First-principles data

the reaction 2 Ru(Me-amd)2(CO)2(g) + 6 SiH3Cl(g) → Ru2Si3(s) + 4 CH3NCCH2(g) + 3 SiCl2(g) + 4 HCN(g) + 4 CO(g) + 15 H2(g) (Me-amd: N,N'-dimethylacetamidinate) was studied in rev-vdW-DF2 (remark: this method missed its lab check, putting depositions too far uphill), where its reaction energy without zero-point or thermal corrections equals 18.32 eV, its reaction free energy at 200 °C with each gas at 1 bar equals 1.34 eV, its reaction free energy at 300 °C with each gas at 1 bar equals -1.64 eV and its reaction free energy at 400 °C with each gas at 1 bar equals -4.65 eV.
the orthorhombic antipolar polymorph of Hf0.5Zr0.5O2 with Pbca symmetry (clamped to the polar phase's (011) plane at -2% biaxial strain, in its own lowest orientation, one quasi-random Hf16Zr16O64 cell) was studied in LDA (remark: not checked against measurements), where its relative energy (polar Pca2_1 film = 0) equals -17.8 meV per formula unit.
CH3CH2I on PF3/Ru(0001) at a precoverage of 2.9 PF3/nm² (1.02 nm² cell) was studied in rev-vdW-DF2, where its shortest adsorbate-to-substrate I–Ru bond distance equals 2.70 Å, its C–H bond length in the adsorbate equals 1.10 Å, its carbon–carbon bond length in the adsorbate equals 1.50 Å and its C–I bond length in the adsorbate equals 2.26 Å.
A pair made of Ca at the Hf position and N at the O position in baddeleyite-type HfO2 (charge 0, spin 1/2, on the O site with 3 Hf at a mean 2.08 Å, about C1 symmetry) was studied in PBEsol on HSE06 geometries, where its total net spin on calcium atoms equals 0.03 electrons, its total net spin on hafnium atoms equals 0.01 electrons, its total net spin on nitrogen atoms equals 0.64 electrons and its total net spin on oxygen atoms equals 0.32 electrons.